Computed values

- AlN (aluminum nitride), aluminum-site iridium (Ir_Al), charge -1, 3 unpaired electrons, no free-carrier scattering, 1e20 defects/cm³, averaged over directions: PBEsol (partly with r2SCAN force constants) + T-matrix and Boltzmann transport (remark: the same calculation in r2SCAN missed its lab check on dopants that give free carriers; the defect's scattering is probably a little low; leaves out scattering by the defect's spin or reorientation) reduction in lattice thermal conductivity at 300 K 67 %, thermal resistivity increment ΔW (300 K) 6.6 m K/kW
- BN (F-43m, cubic), iron at an interstitial site (Fe_i), charge -1, 1 unpaired electron, no free-carrier scattering, 1e20 defects/cm³: HSE06 (partly with r2SCAN force constants) + T-matrix and Boltzmann transport (remark: the same calculation in r2SCAN missed its lab check on dopants that give free carriers; the defect's scattering is probably a little low; leaves out scattering by the defect's spin or reorientation; may not be converged in the phonon mesh; from a small supercell, whose images affect the defect strongly) reduction in lattice thermal conductivity at 300 K 73 %, thermal resistivity increment ΔW (300 K) 3.0 m K/kW
- beta-Si3N4, sodium at an interstitial site (Na_i), charge +1, no free-carrier scattering, 1e20 defects/cm³, averaged over directions: PBEsol (partly with r2SCAN force constants) + T-matrix and Boltzmann transport (remark: the same calculation in r2SCAN missed its lab check on dopants that give free carriers; the defect's scattering is probably a little low; this method makes the pure crystal's conductivity far too high; a defect's relative effect may be much too large; rough, as an atom is too loosely held to be harmonic) reduction in lattice thermal conductivity at 300 K 25 %
- GaSb (gallium antimonide), aluminum at an interstitial site (Al_i), charge +1, no free-carrier scattering, 1e20 defects/cm³: PBEsol (partly with r2SCAN force constants) + T-matrix and Boltzmann transport (remark: the same calculation in r2SCAN missed its lab check on dopants that give free carriers; the defect's scattering is probably a little low; from a small supercell, whose images affect the defect strongly; the host's gap nearly or wholly closes in this functional) reduction in lattice thermal conductivity at 300 K 39 %, thermal resistivity increment ΔW (300 K) 21 m K/kW
- 3C-SiC (F-43m, cubic), carbon-site iron (Fe_C), charge +3, 3 unpaired electrons, Fe relaxed off the site, like an interstitial beside a vacancy, no free-carrier scattering, 1e20 defects/cm³: r2SCAN + T-matrix and Boltzmann transport (remark: this method missed its lab check on dopants that give free carriers; the defect's scattering is probably a little low; leaves out scattering by the defect's spin or reorientation; may not be converged in the phonon mesh) reduction in lattice thermal conductivity at 300 K 64 %, thermal resistivity increment ΔW (300 K) 3.5 m K/kW
- ZnInGaO4 (zinc indium gallium oxide) (R3m, rhombohedral), zinc-site silver (Ag_Zn), ordered model, charge +1, no free-carrier scattering, 1e20 defects/cm³, averaged over directions: PBEsol (partly with r2SCAN force constants) + T-matrix and Boltzmann transport (remark: the same calculation in r2SCAN missed its lab check on dopants that give free carriers; the defect's scattering is probably a little low; the real, disordered material conducts heat much less well; probably a little high, from the phonon mesh) reduction in lattice thermal conductivity at 300 K 22 %, thermal resistivity increment ΔW (300 K) 13 m K/kW
- β-Ga2O3 (C2/m), Nb on Ga's site, octahedral Ga site, charge +1, 1 unpaired electron, no free-carrier scattering, 1e20 defects/cm³, averaged over directions: PBEsol (partly with r2SCAN force constants) + T-matrix and Boltzmann transport (remark: the same calculation in r2SCAN missed its lab check on dopants that give free carriers; the defect's scattering is probably a little low; leaves out scattering by the defect's spin or reorientation; probably a little high, from the phonon mesh) reduction in lattice thermal conductivity at 300 K 8.6 %, thermal resistivity increment ΔW (300 K) 5.6 m K/kW
- Si, substitutional manganese atom (Mn_Si), charge +1, 2 unpaired electrons, no free-carrier scattering, 1e20 defects/cm³: HSE06 (partly with r2SCAN force constants) + T-matrix and Boltzmann transport (remark: the same calculation in r2SCAN missed its lab check on dopants that give free carriers; leaves out scattering by the defect's spin or reorientation; from a small supercell, whose images affect the defect strongly) reduction in lattice thermal conductivity at 300 K 56 %, thermal resistivity increment ΔW (300 K) 7.3 m K/kW
- MgO (Fm-3m), V on Mg's site, charge +1, 2 unpaired electrons, no free-carrier scattering, 1e20 defects/cm³: r2SCAN + T-matrix and Boltzmann transport (remark: this method missed its lab check on dopants that give free carriers; the defect's scattering is probably a little low; leaves out scattering by the defect's spin or reorientation) reduction in lattice thermal conductivity at 300 K 11 %, thermal resistivity increment ΔW (300 K) 2.2 m K/kW
- zinc-blende ZnSe (F-43m), C on Se's site, charge -2, no free-carrier scattering, 1e20 defects/cm³: PBEsol (partly with r2SCAN force constants) + T-matrix and Boltzmann transport (remark: the same calculation in r2SCAN missed its lab check on dopants that give free carriers; the defect's scattering is probably a little low) reduction in lattice thermal conductivity at 300 K 21 %, thermal resistivity increment ΔW (300 K) 14 m K/kW
- AlSb (aluminum antimonide), hydrogen at an interstitial site (H_i), charge +1, no free-carrier scattering, 1e20 defects/cm³: PBEsol (partly with r2SCAN force constants) + T-matrix and Boltzmann transport (remark: the same calculation in r2SCAN missed its lab check on dopants that give free carriers; the defect's scattering is probably a little low; rough, as an atom is too loosely held to be harmonic) reduction in lattice thermal conductivity at 300 K 41 %, thermal resistivity increment ΔW (300 K) 17 m K/kW
- rutile GeO2 (P42/mnm), W on Ge's site, charge +2, no free-carrier scattering, 1e20 defects/cm³, averaged over directions: HSE06 (partly with r2SCAN force constants) + T-matrix and Boltzmann transport (remark: the same calculation in r2SCAN missed its lab check on dopants that give free carriers; the defect's scattering is probably a little low) reduction in lattice thermal conductivity at 300 K 32 %, thermal resistivity increment ΔW (300 K) 9.1 m K/kW
- C (Fd-3m), Te on C's site, charge +1, 1 unpaired electron, no free-carrier scattering, 1e20 defects/cm³: HSE06 (partly with r2SCAN force constants) + T-matrix and Boltzmann transport (remark: the same calculation in r2SCAN missed its lab check on dopants that give free carriers; leaves out scattering by the defect's spin or reorientation; from a small supercell, whose images affect the defect strongly) reduction in lattice thermal conductivity at 300 K 87 %, thermal resistivity increment ΔW (300 K) 2.6 m K/kW
- InN (indium nitride), indium-site carbon (C_In), charge +1, C relaxed off the site, no free-carrier scattering, 1e20 defects/cm³, averaged over directions: r2SCAN + T-matrix and Boltzmann transport (remark: this method missed its lab check on dopants that give free carriers; the defect's scattering is probably a little low) reduction in lattice thermal conductivity at 300 K 78 %, thermal resistivity increment ΔW (300 K) 31 m K/kW
- InAs (indium arsenide), aluminum at an interstitial site (Al_i), charge +3, no free-carrier scattering, 1e20 defects/cm³: PBEsol (partly with r2SCAN force constants) + T-matrix and Boltzmann transport (remark: the same calculation in r2SCAN missed its lab check on dopants that give free carriers; the defect's scattering is probably a little low; the host's gap nearly or wholly closes in this functional) reduction in lattice thermal conductivity at 300 K 44 %, thermal resistivity increment ΔW (300 K) 38 m K/kW
- wurtzite ZnO (P63mc), interstitial Mg, charge +2, no free-carrier scattering, 1e20 defects/cm³, averaged over directions: HSE06 (partly with r2SCAN force constants) + T-matrix and Boltzmann transport (remark: the same calculation in r2SCAN missed its lab check on dopants that give free carriers; the defect's scattering is probably a little low; rough, as an atom is too loosely held to be harmonic) reduction in lattice thermal conductivity at 300 K 46 %, thermal resistivity increment ΔW (300 K) 15 m K/kW